Relaxed structures from a DFT study of an adatom of S on free-standing monolayer InSe

They can include metastable forms and reference structures, such as a clean host or a free molecule. Learned potentials proposed many of the starting structures, and made any amorphous part.

A slab (In72SSe72, charge +2), relaxed in r2SCAN+rVV10:
145
Lattice="24.0428 0 0 -12.0214 20.8217 0 0 0 21" pbc="T T F"
Se 0.002 2.461 7.174
Se 12.022 16.099 7.248
Se -7.97 16.153 7.344
Se 7.974 16.154 7.343
Se -9.965 19.595 7.271
Se 9.969 19.597 7.269
Se 4.011 2.305 7.43
Se 8.018 2.301 7.426
Se 12.023 2.299 7.433
Se 16.027 2.302 7.425
Se 20.033 2.306 7.429
Se -2.009 5.828 7.364
Se 2.013 5.829 7.364
Se 6.006 5.768 7.398
Se 10.016 5.761 7.406
Se 14.029 5.761 7.406
Se 18.039 5.769 7.397
Se 7.999 9.226 7.383
Se 12.023 9.22 7.376
Se 16.046 9.227 7.382
Se -4.002 9.261 7.388
Se 0.001 9.285 7.38
Se 4.005 9.262 7.389
Se -5.991 12.71 7.385
Se -1.999 12.739 7.4
Se 2.002 12.739 7.4
Se 5.994 12.711 7.386
Se 9.995 12.674 7.35
Se 14.051 12.675 7.35
Se -3.998 16.2 7.412
Se 0.001 16.208 7.425
Se 4 16.199 7.411
Se -2.007 19.667 7.441
Se 2.009 19.666 7.441
Se -6.01 19.667 7.476
Se 6.012 19.666 7.476
In 0.002 0.076 8.206
In 14.011 17.249 8.514
In 10.035 17.252 8.515
In -1.982 3.52 8.6
In 1.986 3.522 8.601
In 0.001 6.981 8.645
In 10.014 10.364 8.648
In 14.031 10.365 8.648
In 8.009 13.838 8.644
In 12.022 13.794 8.591
In 16.038 13.837 8.644
In -8.062 20.799 8.626
In 8.065 20.8 8.621
In 8.041 0.013 8.73
In 16.004 0.014 8.728
In 6.039 3.482 8.695
In 10.026 3.467 8.704
In 14.02 3.467 8.704
In 18.006 3.484 8.693
In 8.017 6.926 8.675
In 12.023 6.92 8.676
In 16.028 6.927 8.675
In -4.017 6.96 8.667
In 4.02 6.961 8.667
In -2.004 10.425 8.67
In 2.007 10.425 8.671
In 6.012 10.4 8.669
In 18.034 10.399 8.668
In -4.002 13.876 8.68
In 0.001 13.886 8.688
In 4.005 13.875 8.68
In -6.005 17.313 8.684
In -2 17.349 8.71
In 2.003 17.348 8.71
In 6.007 17.311 8.683
In 0.001 20.818 8.72
In 0.001 0.387 10.944
In 10.063 17.095 11.293
In 13.984 17.088 11.292
In 4.158 0.153 11.448
In 19.881 0.153 11.444
In -2.003 3.551 11.394
In 2.005 3.554 11.396
In 0.001 6.99 11.431
In 10.014 10.362 11.435
In 14.031 10.363 11.435
In 12.022 13.748 11.38
In 8.011 13.838 11.435
In 16.037 13.835 11.435
In 8.046 0.019 11.516
In 15.998 0.019 11.514
In 6.059 3.518 11.481
In 10.028 3.472 11.493
In 14.018 3.472 11.493
In 17.986 3.519 11.48
In 8.023 6.939 11.464
In 12.023 6.925 11.463
In 16.022 6.94 11.464
In -4.018 6.97 11.453
In 4.021 6.971 11.453
In -2.006 10.431 11.457
In 2.008 10.43 11.458
In 6.016 10.407 11.456
In 18.031 10.405 11.455
In -4.008 13.883 11.467
In 0.002 13.887 11.475
In 4.011 13.883 11.468
In -6.021 17.334 11.464
In -2.005 17.348 11.496
In 2.009 17.347 11.496
In 6.024 17.331 11.463
In 0.001 20.819 11.509
Se -10.286 19.607 12.371
Se 10.292 19.609 12.379
Se 0.002 2.325 12.656
Se 3.98 2.383 12.738
Se 20.065 2.382 12.736
Se -1.993 5.807 12.713
Se 1.996 5.81 12.714
Se 8.013 9.247 12.738
Se 12.023 9.242 12.728
Se 16.032 9.248 12.738
Se -4.004 9.266 12.739
Se 0.001 9.274 12.734
Se 4.008 9.268 12.739
Se -6.015 12.721 12.737
Se -2.008 12.736 12.748
Se 2.011 12.735 12.748
Se 6.02 12.724 12.737
Se 10.018 12.685 12.701
Se 14.027 12.687 12.701
Se 12.022 16.072 12.682
Se -8.059 16.185 12.707
Se 8.064 16.188 12.706
Se 8.012 2.326 12.787
Se 12.023 2.312 12.778
Se 16.035 2.326 12.787
Se 6.006 5.806 12.757
Se 10.017 5.786 12.754
Se 14.028 5.786 12.754
Se 18.039 5.807 12.756
Se -4.032 16.2 12.758
Se 0.002 16.196 12.767
Se 4.035 16.199 12.759
Se -6.047 19.665 12.76
Se -2.006 19.657 12.792
Se 2.009 19.657 12.792
Se 6.049 19.663 12.758
S 12.026 19.557 13.826

A slab (In72SSe72, charge +2), relaxed in r2SCAN+rVV10:
145
Lattice="24.0428 0 0 -12.0214 20.8217 0 0 0 21" pbc="T T F"
Se 8.048 2.291 7.459
Se 12.012 2.31 7.502
Se 15.997 2.309 7.495
Se 19.976 2.302 7.487
Se -2.028 5.84 7.483
Se 5.988 5.809 7.506
Se 10.002 5.788 7.523
Se 14.001 5.792 7.499
Se 18.004 5.799 7.493
Se 0.003 9.241 7.543
Se 3.999 9.241 7.544
Se 7.996 9.245 7.541
Se -4.022 9.288 7.494
Se 12.001 9.261 7.52
Se 16.008 9.271 7.502
Se -6.01 12.738 7.5
Se -1.987 12.715 7.52
Se 2.015 12.71 7.534
Se 6.013 12.717 7.545
Se 9.999 12.717 7.539
Se 14.005 12.73 7.516
Se -8.001 16.205 7.539
Se -3.979 16.177 7.514
Se 0.026 16.177 7.522
Se 4.027 16.184 7.534
Se 11.989 16.181 7.537
Se -5.975 19.636 7.526
Se -1.958 19.636 7.488
Se 2.033 19.649 7.505
Se 6.029 19.662 7.543
Se 3.939 2.249 7.616
Se -0.043 2.343 7.586
Se 1.987 5.757 7.571
Se 8.021 16.197 7.556
Se -10.039 19.67 7.578
Se 10.024 19.677 7.596
In 6.021 3.453 8.612
In 21.92 3.539 8.736
In -3.935 20.805 8.745
In -0.01 0.027 8.819
In 16.033 0.007 8.793
In 20.012 0.028 8.832
In 10.033 3.476 8.777
In 14.013 3.483 8.776
In 17.98 3.489 8.768
In -0.036 6.943 8.823
In 3.986 6.948 8.82
In 8.013 6.941 8.804
In 12.018 6.951 8.793
In 16.002 6.957 8.775
In 19.992 6.981 8.764
In -2.014 10.406 8.798
In 1.997 10.41 8.822
In 6 10.41 8.821
In 10.006 10.404 8.812
In 14.01 10.411 8.792
In 18.013 10.423 8.779
In -3.993 13.857 8.791
In 0.013 13.867 8.807
In 4.008 13.876 8.819
In 8.006 13.877 8.828
In 12.004 13.854 8.813
In 16.025 13.857 8.774
In -5.961 17.31 8.802
In -1.969 17.33 8.793
In 2.023 17.344 8.801
In 6.008 17.35 8.825
In 10.004 17.342 8.844
In 14.003 17.31 8.756
In -7.979 20.725 8.797
In 0.039 20.812 8.769
In 1.953 3.483 8.861
In 6.402 3.661 11.373
In 21.742 3.666 11.499
In 13.974 17.151 11.533
In -3.831 20.815 11.521
In 16.042 0.011 11.581
In 19.999 0.044 11.624
In 23.81 0.271 11.597
In 1.764 3.488 11.64
In 10.067 3.487 11.574
In 14.004 3.49 11.563
In 17.93 3.504 11.556
In -0.043 6.942 11.617
In 3.981 6.927 11.603
In 8.03 6.956 11.602
In 12.02 6.956 11.58
In 15.99 6.966 11.562
In 19.952 7.029 11.551
In -2.012 10.402 11.586
In 2 10.402 11.608
In 5.993 10.407 11.607
In 10.002 10.397 11.599
In 14.006 10.41 11.581
In 18.002 10.433 11.567
In -3.98 13.842 11.578
In 11.99 13.832 11.602
In 16.03 13.821 11.559
In 0.018 13.864 11.594
In 4.009 13.874 11.605
In 8.005 13.88 11.615
In -5.897 17.283 11.589
In -1.947 17.329 11.581
In 2.033 17.343 11.588
In 6.012 17.352 11.61
In 10.011 17.356 11.628
In -7.766 20.471 11.575
In 0.079 20.812 11.554
Se 17.99 5.812 12.833
Se -7.966 16.176 12.841
Se 8.012 2.294 12.86
Se 12.016 2.301 12.85
Se 15.976 2.323 12.861
Se 19.919 2.366 12.872
Se -0.351 2.567 12.872
Se 5.988 5.716 12.881
Se 1.994 5.76 12.913
Se 10.017 5.779 12.868
Se 14.007 5.791 12.856
Se -2.111 5.888 12.871
Se -0.008 9.246 12.879
Se 4.001 9.221 12.887
Se 7.993 9.234 12.889
Se -4.048 9.304 12.864
Se 12.01 9.255 12.872
Se 16.011 9.269 12.853
Se -6.012 12.738 12.865
Se -1.987 12.706 12.869
Se 2.012 12.709 12.885
Se 6.008 12.713 12.889
Se 9.997 12.7 12.892
Se 14.022 12.726 12.869
Se -3.933 16.147 12.877
Se 0.035 16.18 12.869
Se 4.02 16.187 12.884
Se 8.018 16.202 12.897
Se 11.998 16.153 12.906
Se -5.724 19.612 12.895
Se -1.903 19.656 12.852
Se 2.043 19.659 12.866
Se 6.012 19.672 12.886
Se 10.028 19.695 12.917
Se 3.235 1.663 13.159
Se -9.278 19.019 13.34
S 1.6 0.14 13.541

A slab (In72SSe72, charge +2), relaxed in r2SCAN+rVV10:
145
Lattice="24.0428 0 0 -12.0214 20.8217 0 0 0 21" pbc="T T F"
Se 0.006 2.467 7.17
Se 9.999 12.683 7.347
Se 14.057 12.682 7.347
Se 12.028 16.108 7.25
Se -7.967 16.162 7.341
Se 7.979 16.162 7.34
Se -9.96 19.603 7.265
Se 9.974 19.603 7.266
Se 4.017 2.313 7.424
Se 8.024 2.309 7.422
Se 12.028 2.306 7.432
Se 16.032 2.309 7.423
Se 20.039 2.313 7.426
Se -2.005 5.835 7.361
Se 2.017 5.836 7.361
Se 6.012 5.776 7.394
Se 10.022 5.768 7.404
Se 14.034 5.768 7.404
Se 18.043 5.776 7.395
Se 8.006 9.234 7.379
Se 12.028 9.228 7.374
Se 16.05 9.234 7.38
Se -3.998 9.269 7.386
Se 0.006 9.293 7.377
Se 4.01 9.269 7.386
Se -5.987 12.719 7.385
Se -1.994 12.747 7.398
Se 2.007 12.747 7.397
Se 6 12.719 7.384
Se -3.992 16.207 7.409
Se 0.007 16.216 7.424
Se 4.005 16.207 7.41
Se -2.001 19.674 7.439
Se 2.014 19.674 7.439
Se -6.003 19.673 7.471
Se 6.016 19.674 7.473
In 0.007 0.082 8.203
In 10.039 17.259 8.516
In 14.017 17.26 8.516
In -1.977 3.527 8.597
In 1.99 3.527 8.596
In 0.006 6.989 8.641
In 10.019 10.373 8.645
In 14.037 10.373 8.646
In 8.014 13.846 8.642
In 12.028 13.801 8.587
In 16.041 13.846 8.642
In -8.056 20.806 8.617
In 8.07 20.806 8.618
In 8.047 0.02 8.726
In 12.028 0.004 8.718
In 16.009 0.021 8.727
In 6.044 3.49 8.69
In 10.031 3.474 8.701
In 14.025 3.474 8.702
In 18.011 3.49 8.691
In 8.023 6.934 8.672
In 12.028 6.928 8.674
In 16.033 6.934 8.672
In -4.012 6.968 8.664
In 4.025 6.968 8.663
In -6.005 10.407 8.666
In -1.999 10.433 8.668
In 2.012 10.433 8.668
In 6.018 10.407 8.665
In -3.997 13.883 8.678
In 0.006 13.893 8.687
In 4.01 13.883 8.678
In -6 17.32 8.68
In 6.013 17.319 8.681
In -1.995 17.356 8.708
In 2.008 17.356 8.708
In 0.007 0.391 10.943
In 10.067 17.101 11.294
In 13.988 17.103 11.295
In 4.169 0.161 11.438
In 19.885 0.161 11.44
In -1.996 3.559 11.391
In 2.01 3.559 11.391
In -4.013 6.977 11.45
In 0.006 6.998 11.427
In 4.026 6.977 11.449
In 10.019 10.37 11.432
In 14.037 10.37 11.433
In 8.016 13.845 11.433
In 12.028 13.751 11.376
In 16.04 13.844 11.434
In 8.052 0.026 11.513
In 12.028 0.005 11.507
In 16.003 0.026 11.513
In 6.064 3.526 11.476
In 10.032 3.479 11.49
In 14.023 3.479 11.491
In 17.991 3.526 11.477
In 8.028 6.947 11.46
In 12.028 6.932 11.461
In 16.027 6.947 11.461
In -6.007 10.412 11.453
In -2 10.438 11.455
In 2.013 10.438 11.454
In 6.02 10.412 11.453
In -4.003 13.891 11.465
In 0.006 13.894 11.473
In 4.015 13.891 11.465
In -6.016 17.34 11.461
In 6.029 17.339 11.461
In -2.001 17.355 11.494
In 2.013 17.355 11.494
Se -10.283 19.616 12.381
Se 10.295 19.616 12.377
Se 0.007 2.331 12.654
Se 3.985 2.389 12.733
Se 20.071 2.39 12.733
Se -1.988 5.815 12.709
Se 2.001 5.816 12.709
Se 12.028 9.25 12.724
Se -3.999 9.274 12.736
Se 0.006 9.281 12.731
Se 4.012 9.273 12.735
Se 8.018 9.254 12.735
Se 16.038 9.254 12.735
Se -6.011 12.73 12.734
Se -2.003 12.742 12.746
Se 2.015 12.742 12.745
Se 6.024 12.73 12.733
Se 10.023 12.693 12.7
Se 14.032 12.694 12.7
Se 12.028 16.077 12.679
Se -8.054 16.194 12.706
Se 8.067 16.193 12.706
Se 8.015 2.333 12.784
Se 12.028 2.319 12.776
Se 16.041 2.333 12.785
Se 6.011 5.813 12.753
Se 10.022 5.793 12.751
Se 14.033 5.793 12.752
Se 18.044 5.814 12.754
Se -4.027 16.207 12.756
Se 0.006 16.203 12.765
Se 4.04 16.207 12.756
Se -6.043 19.672 12.755
Se -2.002 19.665 12.79
Se 2.014 19.664 12.791
Se 6.054 19.671 12.756
S 12.026 19.566 13.83

A slab (In72SSe72, charge +2, net moment 2 μB), relaxed in r2SCAN+rVV10:
145
Lattice="24.0428 0 0 -12.0214 20.8217 0 0 0 21" pbc="T T F"
Se -0.013 2.345 6.997
Se 7.998 2.31 7.031
Se 12.007 2.303 7.04
Se 16.026 2.302 7.04
Se 20.03 2.307 7.036
Se 4.002 2.351 6.974
Se -2.017 5.78 7.023
Se 1.992 5.784 7.031
Se 6 5.788 7.014
Se 9.995 5.78 7.049
Se 18.033 5.777 7.042
Se -4.02 9.246 7.018
Se -0.019 9.244 7.045
Se 4.002 9.246 7.038
Se 8 9.252 7.015
Se 16.023 9.258 7.044
Se -6.022 12.714 7.013
Se -2.027 12.718 7.049
Se 6.007 12.719 7.04
Se 10 12.717 7.015
Se 14.012 12.727 7.032
Se -7.999 16.165 6.974
Se -4.02 16.193 7.028
Se 3.999 16.202 7.049
Se 8.001 16.191 7.032
Se 11.978 16.165 6.973
Se 9.976 19.647 6.997
Se -10.013 19.651 7.044
Se -5.986 19.653 6.975
Se -2.009 19.666 7.014
Se 1.995 19.668 7.019
Se 5.999 19.665 7.024
Se 14.017 5.778 7.086
Se 12.004 9.261 7.05
Se 1.992 12.721 7.087
Se -0.014 16.204 7.051
In 4.053 0.033 8.194
In 24.004 0.013 8.18
In 14.011 17.277 8.195
In 14.017 3.44 8.307
In 2.002 3.471 8.288
In 6.002 3.485 8.294
In 10.002 3.46 8.305
In 18.026 3.463 8.31
In 22.021 3.48 8.306
In -4.007 6.945 8.309
In -0.017 6.926 8.308
In 4.002 6.931 8.306
In 11.993 6.946 8.304
In 16.041 6.947 8.307
In 7.986 6.951 8.305
In -6.006 10.412 8.307
In -2.03 10.397 8.308
In 1.993 10.382 8.306
In 6.008 10.402 8.308
In 9.986 10.415 8.306
In 14.017 10.416 8.305
In -4.038 13.88 8.303
In -0.032 13.889 8.304
In 4.018 13.888 8.306
In 8.013 13.877 8.306
In 11.995 13.868 8.295
In 16.028 13.868 8.295
In 10.01 17.339 8.288
In -6.029 17.352 8.276
In -2.028 17.366 8.303
In 1.994 17.369 8.309
In 6.009 17.361 8.309
In -4.004 20.816 8.295
In -0.008 20.806 8.307
In 3.995 20.808 8.31
In 7.99 20.819 8.307
In 23.778 0.147 10.964
In 4.238 0.176 10.968
In 13.984 17.051 10.969
In 19.989 -0.002 11.099
In 14.016 3.44 11.098
In 1.998 3.469 11.076
In 6.013 3.506 11.088
In 10.004 3.461 11.092
In 18.023 3.465 11.098
In 22.01 3.499 11.098
In -4.011 6.949 11.096
In -0.016 6.927 11.093
In 3.998 6.931 11.092
In 11.993 6.946 11.097
In 16.04 6.947 11.098
In 7.988 6.954 11.091
In -6.006 10.411 11.093
In -2.031 10.399 11.096
In 1.993 10.383 11.097
In 6.007 10.403 11.095
In 9.984 10.412 11.092
In 14.016 10.414 11.092
In 11.984 13.848 11.088
In -4.041 13.886 11.089
In -0.033 13.89 11.097
In 4.017 13.889 11.097
In 8.012 13.88 11.092
In 16.035 13.851 11.087
In 10.01 17.344 11.076
In -6.04 17.359 11.063
In -2.033 17.365 11.089
In 1.992 17.369 11.097
In 6.008 17.36 11.094
In -3.987 20.819 11.087
In -0.007 20.807 11.093
In 3.99 20.809 11.097
Se -9.999 19.641 11.905
Se 14.015 5.779 12.318
Se 12.004 9.262 12.35
Se 1.99 12.722 12.317
Se -0.023 16.205 12.349
Se -0.012 2.32 12.377
Se 4.003 2.338 12.39
Se 7.994 2.31 12.359
Se 12.004 2.303 12.363
Se 16.023 2.303 12.368
Se 20.029 2.309 12.373
Se -2.017 5.788 12.388
Se 1.991 5.769 12.363
Se 6 5.792 12.384
Se 9.994 5.78 12.351
Se 18.032 5.779 12.366
Se -4.022 9.25 12.388
Se -0.019 9.244 12.36
Se 4 9.244 12.364
Se 8.001 9.252 12.387
Se 16.022 9.26 12.358
Se -6.022 12.717 12.385
Se -2.032 12.724 12.352
Se 6.008 12.721 12.364
Se 9.998 12.715 12.385
Se 14.011 12.73 12.359
Se -8.03 16.185 12.367
Se -4.046 16.208 12.351
Se 3.999 16.202 12.357
Se 8.015 16.2 12.363
Se 11.992 16.172 12.39
Se -6.02 19.67 12.365
Se -2.012 19.665 12.384
Se 1.991 19.667 12.388
Se 5.993 19.662 12.388
Se 10.001 19.66 12.376
S -10.205 19.758 14.027

A slab (In72SSe72), relaxed in r2SCAN+rVV10:
145
Lattice="24.0428 0 0 -12.0214 20.8217 0 0 0 21" pbc="T T F"
Se 7.987 2.327 7.318
Se 11.999 2.321 7.279
Se 16.009 2.32 7.272
Se 20.014 2.322 7.283
Se -2.002 5.794 7.289
Se 9.997 5.792 7.307
Se 14.001 5.798 7.275
Se 18.014 5.798 7.27
Se 0.014 9.233 7.319
Se 4.012 9.235 7.331
Se -4.003 9.265 7.265
Se 8.009 9.251 7.331
Se 12.003 9.267 7.304
Se 16.01 9.273 7.278
Se -5.998 12.729 7.266
Se -1.986 12.717 7.293
Se 2.023 12.713 7.308
Se 6.027 12.724 7.33
Se 14 12.742 7.313
Se -3.994 16.19 7.298
Se 0.019 16.186 7.294
Se 4.033 16.193 7.319
Se -1.988 19.653 7.269
Se 2.012 19.657 7.27
Se 6.019 19.662 7.299
Se 3.983 2.277 7.429
Se 2 5.743 7.37
Se 5.994 5.759 7.357
Se 10.024 12.743 7.351
Se -8.021 16.212 7.376
Se 8.042 16.214 7.361
Se 12.033 16.225 7.405
Se -6.018 19.667 7.373
Se -0.012 2.26 7.506
Se -10.04 19.685 7.516
Se 10.074 19.705 7.509
In 12.033 0.001 8.542
In 16.025 0.007 8.55
In 14.007 3.482 8.547
In 18.007 3.485 8.55
In 16.009 6.953 8.545
In 20.022 6.954 8.542
In -6.011 10.413 8.54
In 8.057 0.006 8.566
In 19.992 0.04 8.613
In 10.006 3.476 8.576
In 21.972 3.504 8.599
In -0.011 6.926 8.611
In 3.998 6.931 8.628
In 8.002 6.936 8.606
In 12.006 6.949 8.571
In -2.001 10.401 8.566
In 2.01 10.404 8.595
In 6.008 10.409 8.605
In 10.01 10.416 8.603
In 14.012 10.419 8.574
In -3.995 13.869 8.564
In 0.016 13.873 8.573
In 4.016 13.879 8.594
In 8.015 13.891 8.622
In 12.024 13.891 8.641
In 16.04 13.851 8.563
In -5.974 17.337 8.613
In -1.984 17.349 8.566
In 2.017 17.355 8.568
In 6.02 17.366 8.61
In 2.001 3.467 8.712
In 6.003 3.456 8.655
In -10.006 17.339 8.704
In 10.018 17.35 8.695
In -7.984 20.803 8.725
In -11.996 20.819 8.881
In 8.154 0.008 11.339
In 12.06 0.005 11.326
In 15.998 0.014 11.334
In 13.998 3.489 11.33
In 17.977 3.501 11.336
In 15.997 6.958 11.329
In 19.993 6.988 11.326
In 18.034 10.401 11.324
In 16.078 13.786 11.337
In 19.911 0.052 11.384
In 5.979 3.431 11.443
In 10.007 3.481 11.361
In 21.892 3.596 11.366
In -0.019 6.934 11.399
In 3.996 6.934 11.412
In 7.997 6.929 11.392
In 12.004 6.95 11.356
In -1.999 10.399 11.351
In 2.011 10.405 11.379
In 6.007 10.408 11.39
In 10.009 10.415 11.388
In 14.008 10.418 11.359
In -3.977 13.85 11.35
In 0.022 13.869 11.357
In 4.015 13.877 11.379
In 8.009 13.889 11.407
In 12.023 13.902 11.43
In -5.915 17.307 11.391
In -1.958 17.343 11.353
In 2.021 17.354 11.353
In 6.008 17.368 11.398
In 1.962 3.46 11.492
In 14.087 17.217 11.489
In 9.996 17.377 11.473
In -7.834 20.765 11.512
In 23.909 0.118 11.685
Se 12.017 2.313 12.613
Se 15.987 2.329 12.61
Se 10.017 5.785 12.649
Se 14.01 5.794 12.618
Se 17.998 5.816 12.604
Se -4.021 9.275 12.625
Se -0.001 9.26 12.646
Se 12.018 9.255 12.647
Se 16.024 9.264 12.611
Se -5.966 12.679 12.636
Se -1.977 12.706 12.629
Se 0.033 16.181 12.63
Se 4.005 16.191 12.648
Se -1.91 19.65 12.638
Se 2.007 19.667 12.628
Se 8.036 2.297 12.659
Se 19.946 2.366 12.661
Se -0.187 2.554 12.718
Se 1.991 5.808 12.705
Se 6.001 5.767 12.682
Se -2.082 5.882 12.665
Se 8.009 9.248 12.662
Se 4.007 9.256 12.671
Se 2.013 12.719 12.651
Se 6.007 12.718 12.669
Se 10.015 12.724 12.677
Se 14.045 12.72 12.653
Se -7.88 16.052 12.651
Se -3.923 16.146 12.65
Se 7.985 16.188 12.703
Se -5.761 19.617 12.672
Se 5.925 19.681 12.668
Se 9.8 19.689 12.719
Se 3.978 2.264 12.752
Se 12.013 16.208 12.754
Se -9.201 19.162 13.144
S -10.874 20.44 13.735

A slab (In72SSe72), relaxed in r2SCAN+rVV10:
145
Lattice="24.0428 0 0 -12.0214 20.8217 0 0 0 21" pbc="T T F"
Se 7.992 2.319 7.249
Se 12.002 2.32 7.24
Se 9.995 5.798 7.247
Se 14.011 5.798 7.242
Se 16.04 9.256 7.24
Se 14.046 12.72 7.237
Se -5.996 19.649 7.235
Se -1.998 19.654 7.236
Se 3.981 2.325 7.29
Se 16.01 2.325 7.251
Se -2.002 5.743 7.344
Se 1.992 5.759 7.335
Se 5.992 5.792 7.28
Se 18.04 5.786 7.266
Se -3.987 9.229 7.296
Se 0.011 9.233 7.308
Se 4.008 9.253 7.311
Se 7.998 9.267 7.28
Se 12.006 9.271 7.251
Se -5.988 12.711 7.267
Se -1.978 12.708 7.283
Se 2.027 12.723 7.306
Se 6.026 12.745 7.332
Se 9.996 12.741 7.29
Se -7.999 16.185 7.273
Se -3.985 16.18 7.264
Se 0.031 16.189 7.291
Se 4.042 16.214 7.337
Se 12.026 16.201 7.339
Se -10.02 19.658 7.338
Se 2.007 19.658 7.262
Se -0.02 2.281 7.384
Se 8.032 16.226 7.381
Se 20.027 2.255 7.473
Se 6.06 19.702 7.47
Se 9.996 19.679 7.476
In 4.052 0.001 8.535
In 12.014 0.005 8.514
In 6 3.475 8.547
In 10 3.48 8.516
In 14.001 3.484 8.519
In 8.002 6.948 8.545
In 16.02 6.946 8.519
In 12.004 6.951 8.517
In -6.003 10.396 8.542
In 10.009 10.418 8.548
In 14.031 10.405 8.513
In 12.042 13.844 8.536
In -7.997 13.864 8.536
In -3.986 13.869 8.545
In -5.987 17.346 8.535
In -1.987 17.352 8.537
In -3.998 20.819 8.509
In 15.979 0.04 8.573
In 1.995 3.453 8.625
In 17.971 3.495 8.575
In -0.005 6.93 8.604
In 4 6.937 8.584
In 20.03 6.922 8.587
In -1.992 10.401 8.571
In 2.006 10.409 8.583
In 6.01 10.418 8.583
In 0.014 13.876 8.568
In 4.013 13.891 8.599
In 8.025 13.896 8.622
In -9.981 17.331 8.589
In 2.016 17.366 8.581
In -2.001 3.462 8.677
In 10.046 17.334 8.671
In 6.018 17.353 8.671
In -11.99 20.805 8.673
In 8.036 20.81 8.841
In 4.138 0 11.309
In 8.044 0.001 11.293
In 11.979 0.013 11.299
In 15.876 0.06 11.342
In 5.999 3.479 11.332
In 9.99 3.488 11.299
In 13.97 3.502 11.305
In 17.9 3.576 11.345
In 7.998 6.95 11.331
In 11.993 6.956 11.301
In 15.995 6.974 11.303
In -6.001 10.392 11.327
In 10.005 10.416 11.333
In 14.037 10.387 11.296
In -7.979 13.844 11.323
In 12.086 13.77 11.31
In -3.98 13.865 11.329
In -5.962 17.34 11.322
In -1.983 17.352 11.322
In 1.972 3.427 11.415
In -0.007 6.932 11.389
In 3.996 6.931 11.37
In 20.022 6.927 11.375
In -1.991 10.401 11.356
In 2.006 10.409 11.368
In 6.012 10.424 11.368
In 0.014 13.875 11.353
In 4.01 13.892 11.384
In 8.034 13.927 11.413
In -9.928 17.3 11.37
In 2.007 17.369 11.369
In 22.004 3.455 11.457
In 10.137 17.215 11.454
In 6.003 17.388 11.451
In -11.844 20.78 11.456
In 19.889 0.089 11.645
Se 4.028 2.292 12.627
Se 8.008 2.31 12.581
Se 11.979 2.326 12.576
Se 15.937 2.365 12.631
Se 6.013 5.782 12.624
Se 10.005 5.791 12.59
Se 13.992 5.812 12.578
Se 17.964 5.864 12.641
Se -4.002 9.253 12.623
Se 0.006 9.253 12.648
Se 4.01 9.251 12.639
Se 8.017 9.254 12.624
Se 12.021 9.261 12.583
Se 16.024 9.261 12.6
Se -5.978 12.701 12.602
Se -1.989 12.716 12.625
Se 2.008 12.721 12.645
Se 10.046 12.718 12.627
Se 14.083 12.662 12.61
Se 12.172 16.021 12.635
Se -7.926 16.144 12.619
Se -3.97 16.178 12.6
Se 0.002 16.191 12.618
Se -9.788 19.622 12.636
Se -5.924 19.647 12.607
Se -2.008 19.665 12.596
Se 1.903 19.682 12.636
Se -0.031 2.255 12.727
Se 19.869 2.519 12.688
Se -2.011 5.798 12.679
Se 1.998 5.763 12.655
Se 6.024 12.739 12.653
Se 3.989 16.194 12.674
Se 8.044 16.248 12.724
Se 5.756 19.704 12.685
S 10.9 19.152 12.923
Se 9.157 20.182 13.765
